Calculated properties

r²SCAN, harmonic gives CoSb2-type IrN2 a r2SCAN frequency of the lowest optical mode at Γ (negative values denote imaginary frequencies) of 176 1/cm, an ω_max(Γ) (r2SCAN, no LO-TO splitting) of 881 1/cm, a lowest phonon frequency at cell-doubling wave vectors from r2SCAN (negative values denote imaginary modes) of 110 1/cm, a largest imaginary phonon frequency (r2SCAN, given as negative, 0 if none) of 0 1/cm, a highest r2SCAN phonon frequency of 904 1/cm and a r2SCAN phonon frequency averaged over all modes of 529 1/cm. r²SCAN, harmonic predicts that GaNi2Lu2Ge3 (space group Amm2, #38) has a r2SCAN frequency of the lowest optical mode at Γ (negative values denote imaginary frequencies) of 36 1/cm, an ω_max(Γ) (r2SCAN, no LO-TO splitting) of 315 1/cm, a lowest phonon frequency at cell-doubling wave vectors from r2SCAN (negative values denote imaginary modes) of 4 1/cm, a largest imaginary phonon frequency (r2SCAN, given as negative, 0 if none) of 0 1/cm, a highest r2SCAN phonon frequency of 315 1/cm and a r2SCAN phonon frequency averaged over all modes of 155 1/cm. r²SCAN, harmonic predicts that ScNbN2 (space group R-3m) has a r2SCAN frequency of the lowest optical mode at Γ (negative values denote imaginary frequencies) of 185 1/cm, an ω_max(Γ) (r2SCAN, no LO-TO splitting) of 597 1/cm, a lowest phonon frequency at cell-doubling wave vectors from r2SCAN (negative values denote imaginary modes) of -69 1/cm, a largest imaginary phonon frequency (r2SCAN, given as negative, 0 if none) of -171 1/cm and a highest r2SCAN phonon frequency of 597 1/cm. r²SCAN+rVV10, harmonic predicts that Pb2InSb (space group I-42d, #122) has a r2SCAN frequency of the lowest optical mode at Γ (negative values denote imaginary frequencies) of 10 1/cm, an ω_max(Γ) (r2SCAN, no LO-TO splitting) of 147 1/cm, a lowest phonon frequency at cell-doubling wave vectors from r2SCAN (negative values denote imaginary modes) of 9 1/cm, a largest imaginary phonon frequency (r2SCAN, given as negative, 0 if none) of 0 1/cm, a highest r2SCAN phonon frequency of 150 1/cm and a r2SCAN phonon frequency averaged over all modes of 90 1/cm. r²SCAN, harmonic predicts that ScNiB2 (space group Pnma) has a r2SCAN frequency of the lowest optical mode at Γ (negative values denote imaginary frequencies) of 121 1/cm, an ω_max(Γ) (r2SCAN, no LO-TO splitting) of 925 1/cm, a lowest phonon frequency at cell-doubling wave vectors from r2SCAN (negative values denote imaginary modes) of 98 1/cm, a largest imaginary phonon frequency (r2SCAN, given as negative, 0 if none) of 0 1/cm, a highest r2SCAN phonon frequency of 926 1/cm and a r2SCAN phonon frequency averaged over all modes of 405 1/cm. r²SCAN, harmonic gives Zr5Ge2Bi2 (space group Cmce, #64) a r2SCAN frequency of the lowest optical mode at Γ (negative values denote imaginary frequencies) of 46 1/cm, an ω_max(Γ) (r2SCAN, no LO-TO splitting) of 233 1/cm, a lowest phonon frequency at cell-doubling wave vectors from r2SCAN (negative values denote imaginary modes) of 19 1/cm, a largest imaginary phonon frequency (r2SCAN, given as negative, 0 if none) of 0 1/cm, a highest r2SCAN phonon frequency of 236 1/cm and a r2SCAN phonon frequency averaged over all modes of 148 1/cm. r²SCAN, harmonic predicts that MgZn2N2 (space group P-3m1) has a r2SCAN frequency of the lowest optical mode at Γ (negative values denote imaginary frequencies) of 146 1/cm, an ω_max(Γ) (r2SCAN, no LO-TO splitting) of 448 1/cm, a lowest phonon frequency at cell-doubling wave vectors from r2SCAN (negative values denote imaginary modes) of 39 1/cm, a largest imaginary phonon frequency (r2SCAN, given as negative, 0 if none) of 0 1/cm, a highest r2SCAN phonon frequency of 617 1/cm and a r2SCAN phonon frequency averaged over all modes of 300 1/cm. r²SCAN, harmonic predicts that ZnZr3O (space group Cmcm, #63) has a r2SCAN frequency of the lowest optical mode at Γ (negative values denote imaginary frequencies) of 103 1/cm, an ω_max(Γ) (r2SCAN, no LO-TO splitting) of 428 1/cm, a lowest phonon frequency at cell-doubling wave vectors from r2SCAN (negative values denote imaginary modes) of 58 1/cm, a largest imaginary phonon frequency (r2SCAN, given as negative, 0 if none) of 0 1/cm, a highest r2SCAN phonon frequency of 428 1/cm and a r2SCAN phonon frequency averaged over all modes of 209 1/cm. r²SCAN, harmonic gives ZrY2O5 (space group C2/c, #15) a r2SCAN frequency of the lowest optical mode at Γ (negative values denote imaginary frequencies) of 54 1/cm, an ω_max(Γ) (r2SCAN, no LO-TO splitting) of 736 1/cm, a lowest phonon frequency at cell-doubling wave vectors from r2SCAN (negative values denote imaginary modes) of -88 1/cm, a largest imaginary phonon frequency (r2SCAN, given as negative, 0 if none) of -88 1/cm and a highest r2SCAN phonon frequency of 741 1/cm. harmonic phonons (r²SCAN, with PBEsol+U's Born charges) gives Sr23Ca8CrO32 (space group P4/mmm) a r2SCAN frequency of the lowest optical mode at Γ (negative values denote imaginary frequencies) of 69 1/cm, an ω_max(Γ) (r2SCAN, no LO-TO splitting) of 469 1/cm, a lowest phonon frequency at cell-doubling wave vectors from r2SCAN (negative values denote imaginary modes) of -40 1/cm, a largest imaginary phonon frequency (r2SCAN, given as negative, 0 if none) of -40 1/cm and a highest r2SCAN phonon frequency of 495 1/cm. r²SCAN, harmonic gives half-Heusler BiNiHo (element: Ni) a r2SCAN frequency of the lowest optical mode at Γ (negative values denote imaginary frequencies) of 134 1/cm, an ω_max(Γ) (r2SCAN, no LO-TO splitting) of 168 1/cm, a lowest phonon frequency at cell-doubling wave vectors from r2SCAN (negative values denote imaginary modes) of 67 1/cm, a largest imaginary phonon frequency (r2SCAN, given as negative, 0 if none) of 0 1/cm, a highest r2SCAN phonon frequency of 181 1/cm and a r2SCAN phonon frequency averaged over all modes of 123 1/cm. r²SCAN, harmonic gives Hf3Sr2O8 (space group C2/m, #12) a r2SCAN frequency of the lowest optical mode at Γ (negative values denote imaginary frequencies) of 89 1/cm, an ω_max(Γ) (r2SCAN, no LO-TO splitting) of 662 1/cm, a lowest phonon frequency at cell-doubling wave vectors from r2SCAN (negative values denote imaginary modes) of 50 1/cm, a largest imaginary phonon frequency (r2SCAN, given as negative, 0 if none) of 0 1/cm, a highest r2SCAN phonon frequency of 671 1/cm and a r2SCAN phonon frequency averaged over all modes of 325 1/cm. r²SCAN, harmonic predicts that pyrochlore Hf2Y2O7 (space group Fd-3m, #227) has a r2SCAN frequency of the lowest optical mode at Γ (negative values denote imaginary frequencies) of 48 1/cm, an ω_max(Γ) (r2SCAN, no LO-TO splitting) of 800 1/cm, a lowest phonon frequency at cell-doubling wave vectors from r2SCAN (negative values denote imaginary modes) of 50 1/cm, a largest imaginary phonon frequency (r2SCAN, given as negative, 0 if none) of 0 1/cm, a highest r2SCAN phonon frequency of 806 1/cm and a r2SCAN phonon frequency averaged over all modes of 324 1/cm. r²SCAN, harmonic gives In31AlN32 (space group Pm-3m) a r2SCAN frequency of the lowest optical mode at Γ (negative values denote imaginary frequencies) of 88 1/cm, an ω_max(Γ) (r2SCAN, no LO-TO splitting) of 563 1/cm, a lowest phonon frequency at cell-doubling wave vectors from r2SCAN (negative values denote imaginary modes) of 63 1/cm, a largest imaginary phonon frequency (r2SCAN, given as negative, 0 if none) of 0 1/cm, a highest r2SCAN phonon frequency of 586 1/cm and a r2SCAN phonon frequency averaged over all modes of 284 1/cm. r²SCAN, harmonic predicts that Fe3Ni (space group P4/mmm) has a r2SCAN frequency of the lowest optical mode at Γ (negative values denote imaginary frequencies) of 173 1/cm, an ω_max(Γ) (r2SCAN, no LO-TO splitting) of 305 1/cm, a lowest phonon frequency at cell-doubling wave vectors from r2SCAN (negative values denote imaginary modes) of -88 1/cm, a largest imaginary phonon frequency (r2SCAN, given as negative, 0 if none) of -88 1/cm and a highest r2SCAN phonon frequency of 311 1/cm. r²SCAN, harmonic gives hcp Fe a r2SCAN frequency of the lowest optical mode at Γ (negative values denote imaginary frequencies) of -121 1/cm, an ω_max(Γ) (r2SCAN, no LO-TO splitting) of 322 1/cm, a lowest phonon frequency at cell-doubling wave vectors from r2SCAN (negative values denote imaginary modes) of -91 1/cm, a largest imaginary phonon frequency (r2SCAN, given as negative, 0 if none) of -121 1/cm and a highest r2SCAN phonon frequency of 322 1/cm. r²SCAN, harmonic gives Sc8C3N (space group R-3m, #166) a r2SCAN frequency of the lowest optical mode at Γ (negative values denote imaginary frequencies) of 172 1/cm, an ω_max(Γ) (r2SCAN, no LO-TO splitting) of 601 1/cm, a lowest phonon frequency at cell-doubling wave vectors from r2SCAN (negative values denote imaginary modes) of 64 1/cm, a largest imaginary phonon frequency (r2SCAN, given as negative, 0 if none) of 0 1/cm, a highest r2SCAN phonon frequency of 609 1/cm and a r2SCAN phonon frequency averaged over all modes of 306 1/cm. r²SCAN, harmonic predicts that Zr3PbC (space group Pm-3m) has a r2SCAN frequency of the lowest optical mode at Γ (negative values denote imaginary frequencies) of 108 1/cm, an ω_max(Γ) (r2SCAN, no LO-TO splitting) of 500 1/cm, a lowest phonon frequency at cell-doubling wave vectors from r2SCAN (negative values denote imaginary modes) of -90 1/cm, a largest imaginary phonon frequency (r2SCAN, given as negative, 0 if none) of -90 1/cm and a highest r2SCAN phonon frequency of 509 1/cm. r²SCAN, harmonic gives Nb4Tl4O13 (space group Pmma, #51) a r2SCAN frequency of the lowest optical mode at Γ (negative values denote imaginary frequencies) of -112 1/cm, an ω_max(Γ) (r2SCAN, no LO-TO splitting) of 852 1/cm, a lowest phonon frequency at cell-doubling wave vectors from r2SCAN (negative values denote imaginary modes) of -97 1/cm, a largest imaginary phonon frequency (r2SCAN, given as negative, 0 if none) of -112 1/cm and a highest r2SCAN phonon frequency of 858 1/cm. r²SCAN+rVV10, harmonic predicts that Sr2SiS4 (space group P21/m, #11) has a r2SCAN frequency of the lowest optical mode at Γ (negative values denote imaginary frequencies) of -15 1/cm, an ω_max(Γ) (r2SCAN, no LO-TO splitting) of 547 1/cm, a lowest phonon frequency at cell-doubling wave vectors from r2SCAN (negative values denote imaginary modes) of 18 1/cm, a largest imaginary phonon frequency (r2SCAN, given as negative, 0 if none) of -15 1/cm and a highest r2SCAN phonon frequency of 575 1/cm. r²SCAN, harmonic gives Mo2SbS2 (space group P21/m, #11) a r2SCAN frequency of the lowest optical mode at Γ (negative values denote imaginary frequencies) of 87 1/cm, an ω_max(Γ) (r2SCAN, no LO-TO splitting) of 454 1/cm, a lowest phonon frequency at cell-doubling wave vectors from r2SCAN (negative values denote imaginary modes) of 35 1/cm, a largest imaginary phonon frequency (r2SCAN, given as negative, 0 if none) of 0 1/cm, a highest r2SCAN phonon frequency of 459 1/cm and a r2SCAN phonon frequency averaged over all modes of 236 1/cm. r²SCAN, harmonic gives CoB (space group Pnma, #62) a r2SCAN frequency of the lowest optical mode at Γ (negative values denote imaginary frequencies) of 202 1/cm, an ω_max(Γ) (r2SCAN, no LO-TO splitting) of 735 1/cm, a lowest phonon frequency at cell-doubling wave vectors from r2SCAN (negative values denote imaginary modes) of 137 1/cm, a largest imaginary phonon frequency (r2SCAN, given as negative, 0 if none) of 0 1/cm, a highest r2SCAN phonon frequency of 789 1/cm and a r2SCAN phonon frequency averaged over all modes of 418 1/cm. r²SCAN, harmonic gives BaCuInS3 (space group Cmcm) a r2SCAN frequency of the lowest optical mode at Γ (negative values denote imaginary frequencies) of 51 1/cm, an ω_max(Γ) (r2SCAN, no LO-TO splitting) of 282 1/cm, a lowest phonon frequency at cell-doubling wave vectors from r2SCAN (negative values denote imaginary modes) of 30 1/cm, a largest imaginary phonon frequency (r2SCAN, given as negative, 0 if none) of 0 1/cm, a highest r2SCAN phonon frequency of 284 1/cm and a r2SCAN phonon frequency averaged over all modes of 155 1/cm. r²SCAN+rVV10, harmonic predicts that TiS (space group P4/nmm, #129) (remark: relaxed again to a c axis 6% shorter than its try's) has a r2SCAN frequency of the lowest optical mode at Γ (negative values denote imaginary frequencies) of 51 1/cm, an ω_max(Γ) (r2SCAN, no LO-TO splitting) of 337 1/cm, a lowest phonon frequency at cell-doubling wave vectors from r2SCAN (negative values denote imaginary modes) of -9 1/cm and a highest r2SCAN phonon frequency of 379 1/cm.